(10-10)-oriented Mn5Co6Ga surface (space group P-3m1) by DFT (r2SCAN) => surface energy σ 2.47 J/m^2